Simulation summary

HfO₂:Ti (6.25 cat%) in the monoclinic P21/c phase (Hf₃₀Ti₂O₆₄ SQS supercell, one configuration, matched to the polar phase's (111) plane at +2% biaxial strain, own lowest-energy orientation) was studied in r2SCAN+rVV10, where its mean Born effective charge of Ti equals 5.11 e, its mean Born effective charge of Hf equals 5.19 e and its mean Born effective charge of O equals -2.59 e.